First-principles data

2H-WSe2 [P6_3/mmc], (P_Se + O_Se) complex, 2H polytype, at the measured lattice, charge -1, C3v symmetry, local vibrational mode: the 2nd highest of 5, 2-fold degenerate by DFT-PBEsol → mode frequency (harmonic) 474 cm^-1
wurtzite ZnS with 4.17% Mg on the cation sublattice, fully relaxed, one Zn46Mg2S48 SQS, lowest unconstrained polarization switching pathway found for 48 f.u. by DFT (LDA) (remark: not checked against measurements) → switching barrier E_b 86.0 meV per formula unit
amorphous Ru72Si18N10 (a-Ru72Si18N10), prepared by the melt-quenching technique by DFT-PBEsol (remark: a learned potential made the glass) → g(E_F) 0.82 states/(eV atom)
tetragonal SrTiO3 [I4/mcm], Tc on Ti's site, charge +2, spin 1/2, about C1 symmetry, nucleus: O with 1 Tc at 1.88 Å, 1 Ti at 2.10 Å and 2 Sr at 2.75 to 2.76 Å, 1.88 Å from the atom with the most spin by r²SCAN on HSE06 geometries (remark: some of the distortion may be the host's own; the sign means little, as η is near 1) → ¹⁷O C_Q -2.52 MHz
GaF3(01-12) surface at its five-coordinated site, reaction Ga(tfac)* + 2 F* → Ga vacancy + GaF2(tfac)(g) (tfac = trifluoroacetylacetonate) at a top Ga atom (originally bonded to 5 F), surface area of 2.01 nm² per cell by r²SCAN+rVV10 (remark: not checked against measurements) → desorption energy (E_des) of the etch product 5.06 eV
the aqueous cleavage of the Si-C bond of Si(OH)3-CH3 (a cluster model of a low-k organosilicate) by OH⁻, 1 further explicit water, etchant at 1 mol/L, associative path by PBE0-D3(BJ)/SMD//B3LYP-D4 (remark: this method missed its lab check; with so few waters the separated reactants lie too high, so the etchant seems too reactive) → reactant-complex free energy at 25 °C, referenced to the free reactants -17.2 kJ/mol, G(TS1) − G(separated reactants) for Si–O bond formation with H transfer at 25 °C 35.5 kJ/mol, G_rel of the intermediate (adduct, 25 °C, separated reactants as reference) 16.3 kJ/mol, free energy of the second transition state (Si–C bond breaking, 2 hydrogen transfers) with respect to the isolated reactants at 25 °C 100.3 kJ/mol, Gibbs energy ΔG of the post-reactive complex relative to the reactants at infinite separation (25 °C) -107.3 kJ/mol
hexagonal Al3Ir [P6_3/mmc], (Va_Al + O_i) complex, vacancy at the 2b Wyckoff position of Al by PBEsol + defect scattering theory (remark: not checked against measurements; the lattice has imaginary phonons in one or more functionals; may not be converged with the cell's size; less reliable, as a host atom has left its site; may depend on the cell's size) → orientationally averaged specific residual resistivity (dilute limit) 33.4 μΩ cm per at.%
amorphous In-Ga oxide (In:Ga = 1:1), O atom (bonded to 2 In and 1 Ga at 1.85 to 2.13 Å) (the lower in coupling of 2 such), defect-free, quenched sample 8 by r²SCAN with semicore states (remark: such values missed their lab check; a learned potential made the glass) → electric quadrupole coupling constant C_Q of the O-17 nucleus 4.79 MHz
cubic Y2O3 [Ia-3], interstitial In, in the lowest form on its migration path by DFT-HSE06 (remark: not checked against measurements) → Ω_rel for q = +1 with E_F at the valence-band maximum 19.4 Å^3, defect relaxation volume in charge state +1 at E_F = E_CBM 24.0 Å^3
α-Al2O3, (Ga_Al + Ga_Al) complex, charge +1, spin 1/2, about C1 symmetry, nucleus: Al with 6 O at 1.84 to 1.96 Å, 1.91 Å from the atom with the most spin by DFT-HSE06 (remark: the isotropic part lacks core polarization) → ²⁷Al principal hyperfine constant A_ii (smallest in magnitude) -13.2 MHz, intermediate-magnitude principal value of the ²⁷Al hyperfine tensor -15.9 MHz, principal ²⁷Al hyperfine coupling of largest magnitude -16.1 MHz
MgZnO2 (Pmc21) with F replacing 3.12% of the O atoms, i.e. 1.3×10²¹ F atoms per cm³, ordered alloy, periodic array of neutral dopants, site beside 2 Mg and 2 Zn, at the undoped r2SCAN lattice, site symmetry m, no spin-orbit coupling by LAK on r²SCAN geometries (remark: the same calculation in HSE06 missed its lab check; another form is close in energy, and other methods may prefer it) → computed E_g(doped) − E_g(undoped), taken between host-like band edges -0.082 eV
surface step Al(N(CH3)2)2(a) → Al(N(CH3)2)(a) + N(CH3)2(a) over the Al-terminated (100) surface of NiAl by RPBE//rev-vdW-DF2 (remark: this method puts whole depositions too far uphill) → reaction energy E_rxn, non-interacting separate adsorbates -0.14 eV
hexagonal Pd2Si [P-62m], Ir dissolved, chemical potentials bounded by the elemental phases or spontaneous vacancy formation, competing compounds not considered by optB86b-vdW on r²SCAN geometries (remark: not checked against measurements; this route is in doubt) → equilibrium activation energy for diffusion by the interstitial mechanism, relative to its most stable site (Pd-rich limit) 2.63 eV, equilibrium activation energy for diffusion by the interstitial mechanism, relative to its most stable site (Si-rich limit) 3.64 eV
orthorhombic Ni2Si [Pnma], iridium diffusion by exchange with a vacancy, Ni sublattice, paired with V_Ni, lattice parameters b < a < c by DFT-r2SCAN → Bader charge of Ir in the lowest-energy configuration -1.73 e, magnetic moment of Ir in the lowest-energy state 0 Bohr magnetons, relaxation volume in the lowest-energy state 1.4 Å^3, d_min(Ir-Si) in the lowest-energy configuration 2.34 Å, d_min(Ir-Ni) in the lowest-energy configuration 2.63 Å
TiBr4 adsorbed on Al-terminated Al3Ti(110) precovered with 3.6 CH3CH(CH2)CH3 per nm², 1.4 nm² cell by rev-vdW-DF2 (remark: this method missed its lab check on clean surfaces; the program warned about an electronic state; an adsorbed state may be short-lived; it binds differently on the clean surface) → ΔE_ads relative to the clean surface (positive = weaker adsorption) 1.63 eV
amorphous MgSiO3, reaction Mg-O + H2 → Mg-H + H-O of one molecule with one Mg-O bond, at one 1.99 Å bond picked as typical, with the attacked Mg bonded to 5 O, and the leaving O to 1 Si and 2 Mg at angles of 121° and 145° to the bond by r²SCAN+rVV10 (remark: this method missed its lab check on reaction energies; a learned potential made the glass; other bonds change too; the search is unsure in glasses with a metal; the attacked bond doesn't fully break) → reaction Gibbs energy at 25 °C and 1 bar partial pressure of each gas 2.35 eV, reaction Gibbs energy at 400 °C and 1 bar partial pressure of each gas 2.84 eV, reaction Gibbs energy at 900 °C and 1 bar partial pressure of each gas 3.50 eV